{"formula": "BaIr", "sg": "R-3m, no. 166", "case": "pressure: 4 GPa", "xc": "hybrid DFT (HSE06)", "average volume per atom [Å^3/atom]": 28}